orthorhombic SrCaHgP₂ (strontium calcium mercury phosphide) (Cmc2₁, orthorhombic), (110) face, 12.3 Å thick film by vdW-DF3-opt2 → calculated bandgap energy 0.7 eV
AgCu2I4 (C2) by r²SCAN → DOS within ~0.4 eV of E_F 0.772 states/eV per atom
cubic YCu₆O₈ (yttrium copper oxide) (Fm3̄m, cubic), neutral yttrium vacancy (VY), cell size N_atoms = 60 by GGA-PBEsol → DOS within ~0.4 eV of E_F 0.508 states/eV per atom
cubic Mg₂Sc₆C (magnesium scandium carbide) (Fm3̄m, cubic), neutral scandium vacancy (VSc), 36-atom cell, chemical potentials of the pure elements by r²SCAN → defect formation enthalpy ΔH_f 2.4 eV
hexagonal SrTa₄O₁₁ (strontium tantalum oxide) (P6₃22, hexagonal), sulfur incorporated on the oxygen sublattice (SO) (site 2 of 3), site fraction 1/22 by optB86b-vdW (remark: doubtful: it includes the strain energy of another functional's geometry) → substitution energy 4.0 eV
monoclinic Ti-Mo compound TiMo₈ (C2/m, monoclinic) by EAM (force field) → lowest Γ-point phonon frequency excluding acoustic modes (imaginary reported as negative) 164.1 1/cm
orthorhombic Sr-Ni-Ga-Sn compound Sr₂Ni₄Ga₃Sn (C222, orthorhombic), copper incorporated on the nickel sublattice (CuNi) (site 2 of 3), site fraction 1/12 by PET-OMat-S (machine-learned potential) → substitution energy 0.2 eV
BaSrBi4O8 (Cm) by r2SCANh → calculated bandgap energy 3.7 eV
(001)-oriented scheelite europium vanadate surface, 11.3 Å thick film by HSE → ionization energy 8.2 eV
In2Ti2O7 (C2/m) by GGA-PBEsol → electron effective mass 0.82 m_0
GeSb4Se4 (P-3m1), Pb substituting for Ge, 1 in 4 by rVV10 → substitution energy -0.5 eV
orthorhombic Sc-Zn-In compound ScZnIn₂ (Cmcm, orthorhombic) by PET-OMat-S (machine-learned potential) → incompressibility 58 GPa